{"compound": "amorphous SiO2 with 4.1 OH per nm²", "system": "band of the symmetric C-H stretch of CH2 bonded to C and N (one mode per cell) at the reacting site after the step O-H* + O-Hf(NEtMe)3* → (O)2Hf(NEtMe)2* + HNEtMe (earlier: Hf(NEtMe)4 binds at O-H and loses NEtMe as HNEtMe), 1.5 nm² cell", "method": "PBEsol", "remark": "such values missed their lab check in r2SCAN+rVV10; one small patch, and a learned potential made the glass; the product may have lower forms", "harmonic vibrational wavenumber ν̃ [cm⁻¹]": 2897}
{"compound": "gas-phase silyl group transfer between Ti(CH3)Cl3 and SiH4 producing Ti(SiH3)(CH3)Cl2 and HCl", "method": "ωB97X-D3(BJ)", "d(Ti–Si) of the new bond in the first product [angstrom]": 2.53, "MBO(Ti–Si) for the new bond in the first product": 0.95, "net atomic charge of Ti in the first product by Hirshfeld partitioning [e]": 0.40, "d(H–Cl) of the new bond in the second product [angstrom]": 1.28, "Mayer's bond order for the new hydrogen-chlorine bond in the second-listed product": 0.99}
{"compound": "Σ = 17 [001](410) symmetrical tilt boundary in NaCl-type ZrN", "method": "RPBE", "remark": "not checked against measurements", "work of separation into two free surfaces [J m-2]": 1.17}
{"compound": "amorphous 1:2:1 indium-gallium-zinc oxide", "system": "O atom (bonded to 1 In, 1 Ga and 1 Zn at 1.83 to 2.14 Å), no defects, quench #3", "method": "r²SCAN", "remark": "such values missed their lab check; a learned potential made the glass", "electric quadrupole coupling constant C_Q of the O-17 nucleus [MHz]": 4.78, "quadrupole asymmetry parameter η": 0.75}